| formula | space group | system | theory | remark | result |
|---|---|---|---|---|---|
| PtAuPdCu₃ | I4/mmm | - | DFT-LDA | doubtful: it includes the strain energy of another functional's geometry | formation energy per atom -0.06 eV/atom |
| Pd₈Ag | - | (100) film, approximately 8 Å thick, {110} in cubic notation, with platinum replacing the outermost palladium | DFT (PBEsol) | - | average DOS within approximately ±0.2 eV of the Fermi level 1.983 states/eV per atom |
| stannite-type Cu₂HgGeS₄ | - | Co incorporated on the Ge sublattice (Co_Ge), site fraction 1/5 | r2SCAN meta-GGA | - | a 5.491 Å; unit-cell parameter c 10.49 Å; mean distance between the dopant and its 4 nearest neighbours 2.219 Å; change in average atomic volume -0.657 % |
| CsK₂Au₂ | - | (100) film, roughly 10 angstroms thick, using the ordered phase's crystallographic axes | N12 | - | work function φ 1.85 eV |
| IrCu₂O₅ | C2/c | N incorporated on the O sublattice (N_O) (2-fold site), site fraction 1/30 | r2SCAN meta-GGA | - | a 9.612 Å; unit-cell parameter b 5.358 Å; unit-cell parameter c 6.987 Å; mean distance between the dopant and its 2 nearest neighbours 1.798 Å; change in average atomic volume 0.051 % |
| La₄RhPd | P4/mcc | - | r2SCAN meta-GGA | - | volume 28.8 Å³ per atom |
| RaCoO₆At | P312 | neutral vacancy on the O sublattice (V_O), 27-atom cell, chemical potentials of the pure elements | r²SCAN-L | doubtful: it includes the strain energy of another functional's geometry | E_f 1.41 eV |
| Sc2MnNiO6 | P21/c | - | PBEsol+DMFT | not the ground state | maximum dynamically screened moment of a d shell in the paramagnetic state 2.931 Bohr magnetons; largest unscreened (instantaneous) d-shell local moment 3.121 Bohr magnetons |
| NiAu₂ | C2/m | (001) surface, t_film = 6.7 Å | DFT (PBEsol) | - | average DOS within approximately ±0.2 eV of the Fermi level 1.009 states/eV per atom; spin polarization ratio near the Fermi energy -48.01 %; largest on-site spin moment 0.367 Bohr magnetons |
| Zr₃RhGa₅ | P6̄2m | (101̄0) surface, t_film = 17.2 Å | r2SCAN meta-GGA | - | surface energy σ 1.53 J m⁻² |
| NaLiTi₂Ir₂Sn₂ | P4̄m2 | - | HSE06 hybrid DFT | - | density 9.756 g/cm^3; average nearest-neighbor distance ⟨dNN⟩ 2.731 Å; mean bond length at the Li site for 8-fold coordination 2.723 Å; mean bond length at the Na site for 8-fold coordination 2.765 Å |
| Sr3Nb2O8 | R-3m | - | DFT (PBEsol) | - | volume 15.5 Å³ per atom |